Formula; Method; Remark; Formation energy per atom (ΔE_f) [eV atom⁻¹]
amorphous SiO2-La2O3-Y2O3 (20.5 mol% La2O3 and 11.9 mol% Y2O3, balance SiO2); r2SCAN meta-GGA; a learned potential made the glass; -3.345
amorphous Al2O3-SiO2 (40 mol% SiO2, balance Al2O3); r2SCAN meta-GGA; a learned potential made the glass; -3.054
amorphous Se56.3Ge31Te7.7Si5; r2SCAN+D3; a learned potential made the glass; -0.190
amorphous Si64La36 oxide; r2SCAN meta-GGA; a learned potential made the glass; -3.211
amorphous SiO2-MgO (26 mol% MgO, balance SiO2); r2SCAN meta-GGA; a learned potential made the glass; -2.893
amorphous Al55Si36La9 oxynitride with 38% N; r2SCAN meta-GGA; a learned potential made the glass; -2.353
amorphous Ta2O5-doped SiO2 (5.8 mol% Ta2O5); r2SCAN meta-GGA; a learned potential made the glass; -2.924
amorphous Si20Ge13S67; r2SCAN+D3; a learned potential made the glass; -0.491